Relaxed structures from a DFT study of SiI3OCH(CH2N(CH3)2)(CH3) adsorbed on Ni/Si-terminated NiSi(111) precovered with 10.4 O per nm²

They can include metastable forms and reference structures, such as a clean host or a free molecule. Learned potentials proposed many of the starting structures, and made any amorphous part.

A slab (C5H12I3NNi56O17Si65), relaxed in rev-vdW-DF2 with the first 68 atoms held:
159
Lattice="12.7812 0 0 -2.3901 12.0786 0 0 0 30" pbc="T T F"
Si 12.391 1.375 6
Si 5.402 4.395 6
Si 11.195 7.415 6
Si 4.207 10.434 6
Ni 7.761 0.351 6.214
Ni 0.773 3.371 6.214
Ni 6.566 6.391 6.214
Ni -0.422 9.41 6.214
Si 2.795 2.331 6.349
Si 8.588 5.351 6.349
Si 1.6 8.37 6.349
Si 7.393 11.39 6.349
Si 8.068 2.721 6.425
Si 1.08 5.741 6.425
Si 6.873 8.76 6.425
Si -0.115 11.78 6.425
Ni 10.09 1.681 6.56
Ni 3.102 4.701 6.56
Ni 8.895 7.721 6.56
Ni 1.907 10.74 6.56
Si 5.46 0.657 6.774
Si 11.253 3.677 6.774
Si 4.265 6.697 6.774
Si 10.058 9.716 6.774
Ni 4.741 2.824 7.511
Ni 10.534 5.844 7.511
Ni 3.546 8.863 7.511
Ni 9.339 11.883 7.511
Ni 1.213 1.257 7.78
Ni 7.007 4.277 7.78
Ni 0.018 7.296 7.78
Ni 5.811 10.316 7.78
Si 7.483 0.404 8.517
Si 0.494 3.424 8.517
Si 6.288 6.443 8.517
Si -0.701 9.463 8.517
Ni 8.646 2.4 8.731
Ni 1.658 5.42 8.731
Ni 7.451 8.439 8.731
Ni 0.463 11.459 8.731
Si 10.668 1.36 8.866
Si 3.16 1.75 8.942
Si 3.68 4.379 8.866
Si 8.953 4.77 8.942
Si 9.473 7.399 8.866
Si 1.965 7.789 8.942
Si 2.485 10.419 8.866
Si 7.758 10.809 8.942
Ni 5.182 0.71 9.077
Ni 10.975 3.73 9.077
Ni 3.987 6.749 9.077
Ni 9.78 9.769 9.077
Si 6.345 2.706 9.291
Si -0.643 5.725 9.291
Si 5.15 8.745 9.291
Si -1.838 11.765 9.291
Ni -0.167 1.853 10.028
Ni 5.627 4.873 10.028
Ni -1.362 7.892 10.028
Ni 4.432 10.912 10.028
Ni 9.087 0.286 10.296
Ni 2.099 3.305 10.296
Ni 7.892 6.325 10.296
Ni 0.903 9.345 10.296
Si 8.368 2.453 11.033
Si 1.38 5.472 11.033
Si 7.173 8.492 11.033
Si 0.185 11.512 11.033
Ni 3.708 1.407 11.275
Ni 9.459 4.441 11.318
Ni 2.512 7.455 11.325
Ni 8.331 10.515 11.307
Si 5.723 0.35 11.402
Si 4.021 3.74 11.374
Ni -0.998 5.738 11.447
Si 9.793 6.751 11.447
Si 10.409 9.516 11.374
Si 11.004 0.736 11.459
Si 11.507 3.45 11.485
Si 4.563 6.462 11.516
Ni 4.871 8.742 11.523
Si 2.879 9.766 11.543
Ni 6.063 2.674 11.626
Ni -2.098 11.823 11.567
Si 7.272 4.796 11.81
Si 0.27 7.689 11.8
Si 6.004 10.756 11.768
Si 1.483 1.842 11.908
Ni -0.332 9.86 12.42
Ni 7.701 0.843 12.532
Ni 6.562 6.961 12.543
Ni 0.597 4.062 12.552
Ni 8.75 8.378 12.697
Ni 9.909 2.333 12.824
Ni 2.962 5.271 12.786
Ni 5.384 4.78 12.948
Ni 1.786 11.294 12.857
Ni 12.298 1.784 12.99
Ni 11.12 7.825 12.959
Ni 3.973 2.975 13.561
Si 8.672 10.354 13.616
Si 1.717 6.794 13.734
Si 3.071 0.884 13.815
Ni -0.308 6.031 13.756
Si 8.802 4.033 13.869
Si 3.656 12.006 13.914
Si 6.223 2.623 13.963
Ni 3.418 9.78 13.954
Ni 5.563 10.898 13.988
Ni 1.702 2.719 14.124
Si 8.183 6.902 14.203
Si 9.203 0.711 14.266
Si -1.406 9.48 14.335
Si 1.071 9.655 14.269
Si 0.283 0.409 14.523
O 7.734 11.357 14.515
O 9.02 5.524 14.593
Si 5.822 7.714 14.594
O 1.923 8.221 14.597
O 10.194 10.732 14.602
O 7.462 3.44 14.696
Si 4.085 5.394 14.71
O 5.208 9.218 14.752
O 1.889 0.216 14.871
O 5.946 1.259 14.946
Si 0.139 4.257 15.048
Si 11.103 2.118 15.078
O 4.697 6.771 15.345
O 7.249 7.447 15.468
O -0.164 9.627 15.452
O 11.487 3.606 15.648
O 9.642 1.524 15.665
O 12.205 1.027 15.798
Si 2.386 3.568 16.045
O 3.679 4.604 16.107
O 1.045 4.458 16.483
H 4.285 1.36 16.815
H 0.295 11.938 17.075
H 4.875 2.956 17.334
I 3.106 10.343 17.306
H 0.919 1.72 17.363
H -2.208 11.563 17.424
C 4.218 2.121 17.601
N 2.817 2.647 17.701
C 2.175 0.115 18.017
C 1.767 1.585 18.049
H -1.186 10.264 18.094
C -1.455 11.324 18.186
H 3.506 4.488 18.526
H 4.519 1.698 18.565
C 2.794 3.695 18.781
H 1.784 4.116 18.849
H 1.413 1.806 19.066
O 0.694 11.96 19.128
H -1.9 11.49 19.178
Si 1.788 10.765 19.357
H 3.078 3.216 19.728
I 0.758 8.645 20.065
I 3.225 11.645 21.139

A slab (C5H12I3NNi56O17Si65), relaxed in rev-vdW-DF2 with the first 68 atoms held:
159
Lattice="12.7812 0 0 -2.3901 12.0786 0 0 0 30" pbc="T T F"
Si 12.391 1.375 6
Si 5.402 4.395 6
Si 11.195 7.415 6
Si 4.207 10.434 6
Ni 7.761 0.351 6.214
Ni 0.773 3.371 6.214
Ni 6.566 6.391 6.214
Ni -0.422 9.41 6.214
Si 2.795 2.331 6.349
Si 8.588 5.351 6.349
Si 1.6 8.37 6.349
Si 7.393 11.39 6.349
Si 8.068 2.721 6.425
Si 1.08 5.741 6.425
Si 6.873 8.76 6.425
Si -0.115 11.78 6.425
Ni 10.09 1.681 6.56
Ni 3.102 4.701 6.56
Ni 8.895 7.721 6.56
Ni 1.907 10.74 6.56
Si 5.46 0.657 6.774
Si 11.253 3.677 6.774
Si 4.265 6.697 6.774
Si 10.058 9.716 6.774
Ni 4.741 2.824 7.511
Ni 10.534 5.844 7.511
Ni 3.546 8.863 7.511
Ni 9.339 11.883 7.511
Ni 1.213 1.257 7.78
Ni 7.007 4.277 7.78
Ni 0.018 7.296 7.78
Ni 5.811 10.316 7.78
Si 7.483 0.404 8.517
Si 0.494 3.424 8.517
Si 6.288 6.443 8.517
Si -0.701 9.463 8.517
Ni 8.646 2.4 8.731
Ni 1.658 5.42 8.731
Ni 7.451 8.439 8.731
Ni 0.463 11.459 8.731
Si 10.668 1.36 8.866
Si 3.16 1.75 8.942
Si 3.68 4.379 8.866
Si 8.953 4.77 8.942
Si 9.473 7.399 8.866
Si 1.965 7.789 8.942
Si 2.485 10.419 8.866
Si 7.758 10.809 8.942
Ni 5.182 0.71 9.077
Ni 10.975 3.73 9.077
Ni 3.987 6.749 9.077
Ni 9.78 9.769 9.077
Si 6.345 2.706 9.291
Si -0.643 5.725 9.291
Si 5.15 8.745 9.291
Si -1.838 11.765 9.291
Ni -0.167 1.853 10.028
Ni 5.627 4.873 10.028
Ni -1.362 7.892 10.028
Ni 4.432 10.912 10.028
Ni 9.087 0.286 10.296
Ni 2.099 3.305 10.296
Ni 7.892 6.325 10.296
Ni 0.903 9.345 10.296
Si 8.368 2.453 11.033
Si 1.38 5.472 11.033
Si 7.173 8.492 11.033
Si 0.185 11.512 11.033
Ni 3.722 1.397 11.286
Ni 9.501 4.453 11.253
Ni 8.326 10.515 11.316
Si 5.752 0.343 11.443
Si 10.989 0.752 11.44
Si 4.043 3.735 11.368
Si 10.407 9.463 11.373
Si 2.884 9.787 11.442
Si 11.561 3.45 11.522
Ni -0.989 5.729 11.485
Si 9.865 6.785 11.488
Ni 4.895 8.734 11.476
Ni 6.068 2.665 11.65
Si 4.616 6.482 11.573
Ni 2.507 7.508 11.561
Ni -2.137 11.806 11.555
Si 7.298 4.78 11.838
Si 0.015 7.965 11.847
Si 5.997 10.739 11.79
Si 1.478 1.826 11.883
Ni 7.731 0.795 12.591
Ni 6.699 6.924 12.563
Ni 8.821 8.387 12.636
Ni -0.498 10.057 12.597
Ni 0.72 3.923 12.683
Ni 2.968 5.219 12.676
Ni 9.845 2.36 12.768
Ni 1.861 11.187 12.923
Ni 5.366 4.838 12.978
Ni 12.231 1.733 13.07
Ni 0.778 6.372 13.081
Si 3.321 0.929 13.634
Ni 3.914 3.069 13.577
Ni 3.756 9.391 13.56
Si 8.635 10.365 13.612
Ni 10.942 7.379 13.71
Si 0.742 0.019 13.784
Si 8.609 4.019 13.824
Si 6.122 2.492 14.016
Si 2.38 7.602 13.993
Si 3.724 11.826 13.967
Ni 5.647 10.766 14.079
Si 9.304 0.726 14.301
Ni 1.642 2.107 14.25
Si 8.705 7.007 14.344
Si -1.565 9.395 14.539
Si 0.841 9.998 14.488
O -0.449 6.326 14.643
O 10.049 10.695 14.613
O 7.612 11.27 14.566
Si 10.939 2.582 14.683
O 7.384 3.298 14.732
O 8.966 5.401 14.663
Si 6.22 7.51 14.72
O 5.338 8.907 14.704
Si -0.002 4.742 14.795
O 5.919 1.099 14.974
Si 4.26 5.405 14.955
O 3.077 6.564 15.04
O 1.644 8.675 15.039
O 11.479 3.896 15.47
O 7.706 7.652 15.513
O 10.001 1.547 15.622
O 5.526 6.266 15.582
O -0.422 10.071 15.614
Si 2.288 3.487 15.904
O 1.1 4.637 16.041
O 3.753 4.288 16.077
H 1.801 0.311 16.772
H 12.071 0.281 16.824
H 3.798 1.399 17.333
H 0.275 2.384 17.496
H 10.334 10.848 17.5
I 2.577 10.728 17.592
C 1.259 0.471 17.72
C 10.262 11.932 17.653
N 2.308 2.861 17.767
H 4.409 2.957 17.942
C 1.127 1.96 18.049
C 3.62 2.206 18.053
H 2.96 4.788 18.386
H 1.195 4.525 18.496
H 12.109 0.038 18.593
C 2.178 4.067 18.651
I -0.588 8.468 18.669
O -0.39 11.937 18.807
Si 0.546 10.619 19.006
H 3.614 1.799 19.073
H 0.904 2.034 19.125
H 2.294 3.745 19.696
I 1.246 10.81 21.352

A slab (C5H12I3NNi56O17Si65), relaxed in rev-vdW-DF2 with the first 68 atoms held:
159
Lattice="12.7812 0 0 -2.3901 12.0786 0 0 0 30" pbc="T T F"
Si 12.391 1.375 6
Si 5.402 4.395 6
Si 11.195 7.415 6
Si 4.207 10.434 6
Ni 7.761 0.351 6.214
Ni 0.773 3.371 6.214
Ni 6.566 6.391 6.214
Ni -0.422 9.41 6.214
Si 2.795 2.331 6.349
Si 8.588 5.351 6.349
Si 1.6 8.37 6.349
Si 7.393 11.39 6.349
Si 8.068 2.721 6.425
Si 1.08 5.741 6.425
Si 6.873 8.76 6.425
Si -0.115 11.78 6.425
Ni 10.09 1.681 6.56
Ni 3.102 4.701 6.56
Ni 8.895 7.721 6.56
Ni 1.907 10.74 6.56
Si 5.46 0.657 6.774
Si 11.253 3.677 6.774
Si 4.265 6.697 6.774
Si 10.058 9.716 6.774
Ni 4.741 2.824 7.511
Ni 10.534 5.844 7.511
Ni 3.546 8.863 7.511
Ni 9.339 11.883 7.511
Ni 1.213 1.257 7.78
Ni 7.007 4.277 7.78
Ni 0.018 7.296 7.78
Ni 5.811 10.316 7.78
Si 7.483 0.404 8.517
Si 0.494 3.424 8.517
Si 6.288 6.443 8.517
Si -0.701 9.463 8.517
Ni 8.646 2.4 8.731
Ni 1.658 5.42 8.731
Ni 7.451 8.439 8.731
Ni 0.463 11.459 8.731
Si 10.668 1.36 8.866
Si 3.16 1.75 8.942
Si 3.68 4.379 8.866
Si 8.953 4.77 8.942
Si 9.473 7.399 8.866
Si 1.965 7.789 8.942
Si 2.485 10.419 8.866
Si 7.758 10.809 8.942
Ni 5.182 0.71 9.077
Ni 10.975 3.73 9.077
Ni 3.987 6.749 9.077
Ni 9.78 9.769 9.077
Si 6.345 2.706 9.291
Si -0.643 5.725 9.291
Si 5.15 8.745 9.291
Si -1.838 11.765 9.291
Ni -0.167 1.853 10.028
Ni 5.627 4.873 10.028
Ni -1.362 7.892 10.028
Ni 4.432 10.912 10.028
Ni 9.087 0.286 10.296
Ni 2.099 3.305 10.296
Ni 7.892 6.325 10.296
Ni 0.903 9.345 10.296
Si 8.368 2.453 11.033
Si 1.38 5.472 11.033
Si 7.173 8.492 11.033
Si 0.185 11.512 11.033
Ni 8.325 10.491 11.203
Ni 3.716 1.4 11.255
Ni 9.469 4.443 11.299
Si 4.012 3.751 11.395
Ni 2.533 7.454 11.362
Si 10.383 9.523 11.439
Si 2.885 9.76 11.414
Si 5.709 0.303 11.47
Si 10.986 0.665 11.509
Si 11.509 3.447 11.491
Ni -0.99 5.746 11.466
Si 4.579 6.455 11.541
Si 9.796 6.777 11.462
Ni 4.885 8.716 11.47
Ni 6.034 2.655 11.611
Ni -2.076 11.832 11.586
Si 7.279 4.767 11.798
Si 0.27 7.716 11.846
Si 5.964 10.748 11.77
Si 1.506 1.829 11.876
Ni -0.374 9.86 12.413
Ni 7.656 0.87 12.488
Ni 6.616 6.926 12.538
Ni 0.629 4.031 12.562
Ni 8.733 8.433 12.718
Ni 9.906 2.287 12.82
Ni 2.953 5.296 12.848
Ni 1.817 11.176 12.823
Ni 12.323 1.76 12.903
Ni 5.391 4.797 12.936
Ni 11.113 7.823 13.05
Ni 3.622 9.415 13.524
Si 7.78 10.398 13.474
Ni 4.044 2.941 13.555
Si 3.175 0.857 13.701
Ni -0.124 6.092 13.731
Si 1.859 7.023 13.723
Si 6.276 2.33 13.942
Si 8.749 3.927 13.877
Ni 5.496 10.8 13.974
Ni 1.709 2.638 14.127
Si 9.138 0.544 14.183
Si 8.295 6.861 14.19
Si 0.291 0.191 14.402
Si -1.322 9.512 14.415
O 9.015 5.417 14.571
Si 5.912 7.578 14.618
Si 3.368 11.611 14.556
O 7.397 3.334 14.673
O 2.118 8.371 14.686
O 5.21 9.05 14.681
Si 1.362 9.901 14.716
O 1.926 0.387 14.77
Si 4.117 5.306 14.765
O 10.384 10.681 14.842
Si 11.05 2.035 14.951
Si 0.09 4.19 14.974
O 5.933 1.121 15.073
O 4.846 6.611 15.424
O 7.359 7.394 15.463
O -0.075 9.614 15.517
O 12.196 0.973 15.581
O 9.667 1.294 15.586
O 11.444 3.516 15.563
O 2.349 10.853 15.699
Si 2.313 3.566 16.037
O 3.643 4.542 16.153
O 0.967 4.47 16.413
H 3.621 0.928 16.666
H 0.846 1.567 16.947
H 4.645 2.34 17.059
C 3.831 1.698 17.414
N 2.613 2.546 17.632
H 10.092 11.665 17.725
C 1.359 1.729 17.903
H -0.192 11.814 17.897
H 4.123 1.227 18.36
C 1.55 0.361 18.535
H 0.703 2.353 18.526
H 3.798 4.036 18.578
C -2.188 11.753 18.7
C 2.87 3.489 18.774
H 2.033 4.195 18.843
H -2.052 10.744 19.112
I 1.713 9.879 19.219
H 12.336 0.247 19.38
H 2.953 2.901 19.696
O 2.206 0.537 19.818
Si 0.637 11.506 20.702
I 4.697 0.746 21.922
I -0.84 10.367 22.297

A slab (Ni56O16Si64), relaxed in rev-vdW-DF2 with the first 68 atoms held:
136
Lattice="12.7812 0 0 -2.3901 12.0786 0 0 0 30" pbc="T T F"
Si 12.391 1.375 6
Si 5.402 4.395 6
Si 11.195 7.415 6
Si 4.207 10.434 6
Ni 7.761 0.351 6.214
Ni 0.773 3.371 6.214
Ni 6.566 6.391 6.214
Ni -0.422 9.41 6.214
Si 2.795 2.331 6.349
Si 8.588 5.351 6.349
Si 1.6 8.37 6.349
Si 7.393 11.39 6.349
Si 8.068 2.721 6.425
Si 1.08 5.741 6.425
Si 6.873 8.76 6.425
Si -0.115 11.78 6.425
Ni 10.09 1.681 6.56
Ni 3.102 4.701 6.56
Ni 8.895 7.721 6.56
Ni 1.907 10.74 6.56
Si 5.46 0.657 6.774
Si 11.253 3.677 6.774
Si 4.265 6.697 6.774
Si 10.058 9.716 6.774
Ni 4.741 2.824 7.511
Ni 10.534 5.844 7.511
Ni 3.546 8.863 7.511
Ni 9.339 11.883 7.511
Ni 1.213 1.257 7.78
Ni 7.007 4.277 7.78
Ni 0.018 7.296 7.78
Ni 5.811 10.316 7.78
Si 7.483 0.404 8.517
Si 0.494 3.424 8.517
Si 6.288 6.443 8.517
Si -0.701 9.463 8.517
Ni 8.646 2.4 8.731
Ni 1.658 5.42 8.731
Ni 7.451 8.439 8.731
Ni 0.463 11.459 8.731
Si 10.668 1.36 8.866
Si 3.16 1.75 8.942
Si 3.68 4.379 8.866
Si 8.953 4.77 8.942
Si 9.473 7.399 8.866
Si 1.965 7.789 8.942
Si 2.485 10.419 8.866
Si 7.758 10.809 8.942
Ni 5.182 0.71 9.077
Ni 10.975 3.73 9.077
Ni 3.987 6.749 9.077
Ni 9.78 9.769 9.077
Si 6.345 2.706 9.291
Si -0.643 5.725 9.291
Si 5.15 8.745 9.291
Si -1.838 11.765 9.291
Ni -0.167 1.853 10.028
Ni 5.627 4.873 10.028
Ni -1.362 7.892 10.028
Ni 4.432 10.912 10.028
Ni 9.087 0.286 10.296
Ni 2.099 3.305 10.296
Ni 7.892 6.325 10.296
Ni 0.903 9.345 10.296
Si 8.368 2.453 11.033
Si 1.38 5.472 11.033
Si 7.173 8.492 11.033
Si 0.185 11.512 11.033
Ni 3.72 1.402 11.29
Ni 9.498 4.455 11.259
Ni 8.323 10.516 11.314
Si 5.755 0.351 11.438
Si 10.986 0.756 11.437
Si 4.038 3.75 11.368
Si 10.406 9.457 11.377
Si 2.891 9.784 11.437
Si 11.56 3.451 11.524
Ni -0.983 5.734 11.491
Si 9.863 6.784 11.486
Ni 4.896 8.728 11.474
Ni 6.064 2.674 11.648
Si 4.624 6.472 11.583
Ni 2.515 7.505 11.55
Ni -2.143 11.798 11.557
Si 7.291 4.785 11.838
Si 0.018 7.97 11.84
Si 5.995 10.738 11.79
Si 1.47 1.822 11.868
Ni 7.742 0.799 12.584
Ni 6.694 6.922 12.568
Ni 8.811 8.392 12.629
Ni -0.502 10.056 12.614
Ni 0.715 3.93 12.686
Ni 2.972 5.232 12.689
Ni 9.852 2.369 12.77
Ni 1.87 11.173 12.921
Ni 5.371 4.821 13.016
Ni 12.233 1.724 13.067
Ni 0.796 6.396 13.083
Si 3.342 0.908 13.629
Ni 3.875 3.07 13.573
Ni 3.78 9.41 13.556
Si 8.644 10.371 13.615
Ni 10.956 7.442 13.668
Si 8.623 4.028 13.826
Si -1.665 12.061 13.79
Si 3.734 11.845 13.947
Si 6.116 2.525 14.016
Si 2.416 7.611 13.99
Ni 5.662 10.791 14.086
Ni 1.63 2.043 14.212
Si 9.318 0.746 14.304
Si 8.771 7.026 14.357
Si 0.849 9.982 14.493
O -0.46 6.388 14.629
Si -1.557 9.407 14.588
O 10.058 10.711 14.639
O 7.618 11.284 14.553
Si 10.972 2.582 14.696
O 7.396 3.305 14.725
O 8.977 5.412 14.658
Si 6.279 7.55 14.736
O 5.381 8.934 14.691
Si -0.047 4.801 14.766
O 5.912 1.116 14.944
Si 4.36 5.446 15.005
O 3.168 6.595 15.013
O 1.745 8.723 15.05
O 11.472 3.934 15.445
Si 2.354 3.65 15.523
O 7.773 7.699 15.507
O 10.013 1.562 15.619
O 5.607 6.316 15.632
O -0.388 10.023 15.641
O 1.154 4.699 15.921
O 3.766 4.319 16.094
